DFT results

compound	symmetry	system	method	remark	result
amorphous Ga-Zn oxide (Ga:Zn = 5:1)	-	O atom (bonded to 3 Ga at 1.91 to 2.09 Å), defect-free, quenched sample 8	LAK on r²SCAN geometries	such values missed their lab check; a learned potential made the glass	C_Q(¹⁷O) 2.40 MHz
Ge grain-boundary diffusion in fcc Ir along the Σ5 (210)[001] symmetric tilt boundary	-	-	r²SCAN	this method missed its lab check	Em of the Ge–vacancy complex on Ir sites, ∥ [001] 1.57 eV; Em of the Ge–vacancy complex on Ir sites, ∥ [12̄0] 2.06 eV; Ge interstitial/interstitialcy migration energy, [001] direction 1.27 eV; Ge interstitial/interstitialcy migration energy, [12̄0] direction 2.22 eV
(2×1) Ge(100) with one hydrogen atom chemisorbed on each atom of the surface dimers	-	etch step (*Ge)2(*GeH)Ge• + F2(g) → (*Ge)2(*GeH)GeF + F(g) (the dangling bond taking F from F2), 1.28 nm² cell	r²SCAN+rVV10	this method missed its lab check on barriers; no saddle was found; other bonds change too; semilocal DFT tends to lower or remove radicals' barriers	overall Ea (max. rise from any state to a later one, incl. desorption) 3.36 eV
ZrN	Fm-3m	P trapped at a vacancy of N	RPBE on rescaled r²SCAN geometries	not checked against measurements	log₁₀ cv for 50% P trapping at 100 °C (cv in vacancies per host atom) -72.2; log₁₀ cv for 50% P trapping at 400 °C (cv in vacancies per host atom) -39.8; log₁₀ cv for 50% P trapping at 800 °C (cv in vacancies per host atom) -24.7
first intermediate in the aqueous cleavage of the Si-O bond of Si(OH)2F-OH by H3PO4 with H3O⁺	-	3 further explicit waters, etchant at 1 mol/L, its parts already together, associative path; at this point: adduct	B3LYP-D4/C-PCM	-	length of the Si–O bond to the leaving group 1.671 Å
bare β-Si3N4(0001)	-	Si atom (in C6H14NSi; bonded to 2 H and N, and to N of the surface) of reacted SiH3(NiPr2) (split into C6H14NSi (on N and Si), H (on Si) and 2 × H (on N)), coverage 0.67 per nm²	r²SCAN ΔSCF on r²SCAN+rVV10 geometries	not checked against measurements; the surface is metastable, as it has a lower form; other products may be lower	chemical shift of the silicon 2p3/2 binding energy relative to silicon bound to 3 H and N in SiH₃(NiPr₂) vapour 0.08 eV; initial-state effect on the Si 2p3/2 BE shift relative to the Si atom bonded to 3 H and N in SiH₃(NiPr₂) vapor 1.35 eV; ΔBE_final(Si 2p3/2) vs. gas-phase SiH₃(NiPr₂), Si with 3 H and N neighbours -1.27 eV
wurtzite GaN	-	Tc on Ga's site, charge +1, spin 1/2, about Cs symmetry	HSE	-	total spin population on the Ga atoms 0.06 electrons; total spin population on the N atoms 0.15 electrons; total spin population on the Tc atoms 0.79 electrons
otherwise H-terminated Si₀.₇₅Ge₀.₂₅(001)-(2×1)	-	band of the umbrella of SiH3 bonded to Si (2 modes per cell) at the reacting site after the step Si2H6(g) → SiH3* + SiH3* (at the two atoms of one dimer (bare Si and bare Si)), 2.4 nm² cell	GGA-PBEsol	not checked against measurements; the product may have lower forms; rough, from few k-points	per-cell infrared absorption intensity summed over x and y in the surface plane 270 km/mol